## amorphous oxide with a metal composition of In:Ga:Zn = 3:1:1, defect-free, quenched sample 1
HSE06 ΔSCF on r2SCAN geometries results
remark: such values missed their lab check; a learned potential made the glass
change in mean BE(O 1s) − mean BE(In 3d) vs. crystalline In$_2$O$_3$: -0.05 eV
change in the site-averaged binding-energy spacing ΔE$_B$(O 1s − Ga 2p) on going from crystalline β-Ga$_2$O$_3$ to the sample: -0.34 eV
change in mean BE(O 1s) − mean BE(Zn 2p) vs. crystalline ZnO: -0.31 eV

## amorphous oxide with a metal composition of In:Ga:Zn = 3:1:2, defect-free, quenched sample 7
LAK ΔSCF on r2SCAN geometries results
remark: such values missed their lab check; a learned potential made the glass
change in mean BE(O 1s) − mean BE(In 3d) vs. crystalline In$_2$O$_3$: -0.01 eV
change in the site-averaged binding-energy spacing ΔE$_B$(O 1s − Ga 2p) on going from crystalline β-Ga$_2$O$_3$ to the sample: -0.43 eV
change in mean BE(O 1s) − mean BE(Zn 2p) vs. crystalline ZnO: -0.45 eV

## amorphous oxide with a metal composition of In:Ga:Zn = 1:3:6, defect-free, quenched sample 1
HSE06 ΔSCF on r2SCAN geometries results
remark: such values missed their lab check; a learned potential made the glass
change in mean BE(O 1s) − mean BE(In 3d) vs. crystalline In$_2$O$_3$: 0.01 eV
change in the site-averaged binding-energy spacing ΔE$_B$(O 1s − Ga 2p) on going from crystalline β-Ga$_2$O$_3$ to the sample: -0.27 eV
change in mean BE(O 1s) − mean BE(Zn 2p) vs. crystalline ZnO: -0.22 eV

## amorphous-phase InGaZnO$_4$, defect-free, quenched sample 4
r2SCAN ΔSCF results
remark: such values missed their lab check; a learned potential made the glass
change in mean BE(O 1s) − mean BE(In 3d) vs. crystalline In$_2$O$_3$: 0.22 eV
change in the site-averaged binding-energy spacing ΔE$_B$(O 1s − Ga 2p) on going from crystalline β-Ga$_2$O$_3$ to the sample: -0.25 eV
change in mean BE(O 1s) − mean BE(Zn 2p) vs. crystalline ZnO: -0.45 eV

## amorphous oxide with a metal composition of In:Ga:Zn = 2:1:1, defect-free, quenched sample 2
r2SCAN ΔSCF results
remark: such values missed their lab check; a learned potential made the glass
change in mean BE(O 1s) − mean BE(In 3d) vs. crystalline In$_2$O$_3$: 0.03 eV
change in the site-averaged binding-energy spacing ΔE$_B$(O 1s − Ga 2p) on going from crystalline β-Ga$_2$O$_3$ to the sample: -0.30 eV
change in mean BE(O 1s) − mean BE(Zn 2p) vs. crystalline ZnO: -0.44 eV

## amorphous In-Zn oxide (In:Zn = 1:3), defect-free
r2SCAN ΔSCF results
remark: such values missed their lab check; a learned potential made the glass
change in the mean binding-energy difference O 1s less In 3d (relative to crystalline In2O3, mean over 4 quenched samples): 0.02 eV
change in the mean binding-energy difference O 1s less In 3d (relative to crystalline In2O3, lowest of 4 quenched samples): 0.01 eV
change in the mean binding-energy difference O 1s less In 3d (relative to crystalline In2O3, highest of 4 quenched samples): 0.03 eV
1-sigma scatter of the change in the average XPS binding energy difference O 1s − In 3d (4 quenched samples): 0.01 eV
change in the mean binding-energy difference O 1s less Zn 2p (relative to crystalline ZnO, mean over 4 quenched samples): -0.50 eV
change in the mean binding-energy difference O 1s less Zn 2p (relative to crystalline ZnO, lowest of 4 quenched samples): -0.57 eV

## amorphous oxide with a metal composition of In:Ga:Zn = 2:1:2, defect-free
LAK ΔSCF on r2SCAN geometries results
remark: such values missed their lab check; a learned potential made the glass
change in the mean binding-energy difference O 1s less In 3d (relative to crystalline In2O3, highest of 4 quenched samples): 0.13 eV
1-sigma scatter of the change in the average XPS binding energy difference O 1s − In 3d (4 quenched samples): 0.06 eV
change in the mean binding-energy difference O 1s less Zn 2p (relative to crystalline ZnO, mean over 4 quenched samples): -0.42 eV
change in the mean binding-energy difference O 1s less Zn 2p (relative to crystalline ZnO, lowest of 4 quenched samples): -0.48 eV
change in the mean binding-energy difference O 1s less Zn 2p (relative to crystalline ZnO, highest of 4 quenched samples): -0.33 eV
1-sigma scatter of the change in the average XPS binding energy difference O 1s − Zn 2p (4 quenched samples): 0.06 eV

## amorphous In-Ga-Zn oxide (In:Ga:Zn = 1:1:2), defect-free, quenched sample 2
r2SCAN ΔSCF results
remark: such values missed their lab check; a learned potential made the glass
change in mean BE(O 1s) − mean BE(In 3d) vs. crystalline In$_2$O$_3$: 0.18 eV
change in the site-averaged binding-energy spacing ΔE$_B$(O 1s − Ga 2p) on going from crystalline β-Ga$_2$O$_3$ to the sample: -0.25 eV
change in mean BE(O 1s) − mean BE(Zn 2p) vs. crystalline ZnO: -0.33 eV

## amorphous oxide with a metal composition of In:Ga:Zn = 1:3:2, defect-free, quenched sample 3
HSE06 ΔSCF on r2SCAN geometries results
remark: such values missed their lab check; a learned potential made the glass
change in mean BE(O 1s) − mean BE(In 3d) vs. crystalline In$_2$O$_3$: 0.04 eV
change in the site-averaged binding-energy spacing ΔE$_B$(O 1s − Ga 2p) on going from crystalline β-Ga$_2$O$_3$ to the sample: -0.28 eV
change in mean BE(O 1s) − mean BE(Zn 2p) vs. crystalline ZnO: -0.31 eV

## amorphous In-Ga-Zn oxide (In:Ga:Zn = 10:1:1), defect-free
LAK ΔSCF on r2SCAN geometries results
remark: such values missed their lab check; a learned potential made the glass
change in the mean binding-energy difference O 1s less In 3d (relative to crystalline In2O3, highest of 4 quenched samples): -0.02 eV
1-sigma scatter of the change in the average XPS binding energy difference O 1s − In 3d (4 quenched samples): 0.06 eV
change in the mean binding-energy difference O 1s less Zn 2p (relative to crystalline ZnO, mean over 4 quenched samples): -0.51 eV
change in the mean binding-energy difference O 1s less Zn 2p (relative to crystalline ZnO, lowest of 4 quenched samples): -0.64 eV
change in the mean binding-energy difference O 1s less Zn 2p (relative to crystalline ZnO, highest of 4 quenched samples): -0.31 eV
1-sigma scatter of the change in the average XPS binding energy difference O 1s − Zn 2p (4 quenched samples): 0.14 eV

## amorphous-phase In$_2$O$_3$, defect-free, quenched sample 3
HSE06 ΔSCF on r2SCAN geometries results
remark: such values missed their lab check; a learned potential made the glass
change in mean BE(O 1s) − mean BE(In 3d) vs. crystalline In$_2$O$_3$: -0.09 eV

## amorphous oxide with a metal composition of In:Ga:Zn = 2:1:3, defect-free, quenched sample 2
r2SCAN ΔSCF results
remark: such values missed their lab check; a learned potential made the glass
change in mean BE(O 1s) − mean BE(In 3d) vs. crystalline In$_2$O$_3$: 0.03 eV
change in the site-averaged binding-energy spacing ΔE$_B$(O 1s − Ga 2p) on going from crystalline β-Ga$_2$O$_3$ to the sample: -0.34 eV
change in mean BE(O 1s) − mean BE(Zn 2p) vs. crystalline ZnO: -0.31 eV

## amorphous oxide with a metal composition of In:Ga:Zn = 4:1:1, defect-free, quenched sample 1
HSE06 ΔSCF on r2SCAN geometries results
remark: such values missed their lab check; a learned potential made the glass
change in mean BE(O 1s) − mean BE(In 3d) vs. crystalline In$_2$O$_3$: -0.03 eV
change in the site-averaged binding-energy spacing ΔE$_B$(O 1s − Ga 2p) on going from crystalline β-Ga$_2$O$_3$ to the sample: -0.41 eV
change in mean BE(O 1s) − mean BE(Zn 2p) vs. crystalline ZnO: -0.48 eV

## amorphous oxide with a metal composition of In:Ga:Zn = 5:1:6, defect-free, quenched sample 1
r2SCAN ΔSCF results
remark: such values missed their lab check; a learned potential made the glass
change in mean BE(O 1s) − mean BE(In 3d) vs. crystalline In$_2$O$_3$: 0.01 eV
change in the site-averaged binding-energy spacing ΔE$_B$(O 1s − Ga 2p) on going from crystalline β-Ga$_2$O$_3$ to the sample: -0.52 eV
change in mean BE(O 1s) − mean BE(Zn 2p) vs. crystalline ZnO: -0.48 eV

## amorphous oxide with a metal composition of In:Ga:Zn = 1:2:1, defect-free, quenched sample 2
HSE06 ΔSCF on r2SCAN geometries results
remark: such values missed their lab check; a learned potential made the glass
change in mean BE(O 1s) − mean BE(In 3d) vs. crystalline In$_2$O$_3$: 0.04 eV
change in the site-averaged binding-energy spacing ΔE$_B$(O 1s − Ga 2p) on going from crystalline β-Ga$_2$O$_3$ to the sample: -0.27 eV
change in mean BE(O 1s) − mean BE(Zn 2p) vs. crystalline ZnO: -0.32 eV

## amorphous oxide with a metal composition of In:Ga:Zn = 1:1:4, defect-free, quenched sample 2
HSE06 ΔSCF on r2SCAN geometries results
remark: such values missed their lab check; a learned potential made the glass
change in mean BE(O 1s) − mean BE(In 3d) vs. crystalline In$_2$O$_3$: 0.15 eV
change in the site-averaged binding-energy spacing ΔE$_B$(O 1s − Ga 2p) on going from crystalline β-Ga$_2$O$_3$ to the sample: -0.45 eV
change in mean BE(O 1s) − mean BE(Zn 2p) vs. crystalline ZnO: -0.29 eV

## amorphous oxide with a metal composition of In:Ga:Zn = 4:2:3, defect-free, quenched sample 3
r2SCAN ΔSCF results
remark: such values missed their lab check; a learned potential made the glass
change in mean BE(O 1s) − mean BE(In 3d) vs. crystalline In$_2$O$_3$: 0.15 eV
change in the site-averaged binding-energy spacing ΔE$_B$(O 1s − Ga 2p) on going from crystalline β-Ga$_2$O$_3$ to the sample: -0.22 eV
change in mean BE(O 1s) − mean BE(Zn 2p) vs. crystalline ZnO: -0.24 eV